ωB97M-V//r2SCAN+rVV10 gives the ligand transfer O* + CF4 → O-CF3* + F*, which hands F to a top Si atom (originally bonded to 4 O) on a-SiO$_2$ with free OH at 1.4 per nm² (1.45 nm² cell) (remark: not checked against measurements; one patch of a glass that a learned potential made; the site is in a strained three-membered ring; the surface is metastable, as it has a lower form) a ΔE$_{ads}$ before reaction (negative if bound) of -0.31 eV, a reaction energy relative to the separated reactants of -1.02 eV and a ΔE$_{rxn}$ (separated reactants → product, most favourable site found) of -2.00 eV. ωB97M-V//r2SCAN+rVV10 with a CCSD(T) cluster correction predicts that the reaction H2(g) + F* → H* + HF(g) (exchange with a surface group; the two bonds swap partners) at a surface Ge atom on F-terminated Ge(001)-(2×1) (2.56 nm² cell) (remark: not checked against measurements) has an adsorption energy of the reactant before it reacts (negative values mean binding) of -0.12 eV, a reaction energy from separated reactants to separated products of -0.06 eV, an energy change from separated reactants to products still adsorbed on the surface of -0.58 eV and an E$_{des}$ (product) of 0.52 eV. rev-vdW-DF2//r2SCAN+rVV10 predicts that the reaction Si-H* + Al(OiPr)3 → Si-Al(OiPr)2* + iPrOH (ligand exchange on a hydrogen-ended surface) on Si(100)-(2×1), with one H on each dimer atom (1.18 nm² cell) (remark: not checked against measurements) has a ΔE$_{ads}$ of the pre-reaction complex (negative when bound) of -0.77 eV, a reaction energy from separated reactants to separated products of 0.44 eV, a relative energy of the adsorbed product state before desorption (separated reactants = 0) of -0.72 eV and an energy cost of releasing the product molecule from the surface into the gas phase of 1.16 eV.